Calculated properties

Task: estimate the MACE-MPA-0 (machine-learned potential) result for monoclinic KAgZn3O4 (Cm) ((010) in-plane biaxial strain of +2.4%, no out-of-plane cell relaxation).
Answer: wavenumber of the lowest-lying optical phonon at the Brillouin zone centre (negative if imaginary) 41.34 1/cm

Task: estimate the r²SCAN result for Sr3Bi2 (R-3).
Answer: wavenumber of the lowest-lying optical phonon at the Brillouin zone centre (negative if imaginary) 48.45 1/cm

Task: estimate the HSE result for orthorhombic Zn2CdHgS3Se (Amm2) ((100) in-plane biaxial strain of +2.25%, no out-of-plane cell relaxation).
Answer: wavenumber of the lowest-lying optical phonon at the Brillouin zone centre (negative if imaginary) 33.44 1/cm

Task: estimate the r²SCAN result for hexagonal Sc2Se (P63mc).
Answer: wavenumber of the lowest-lying optical phonon at the Brillouin zone centre (negative if imaginary) 58.94 1/cm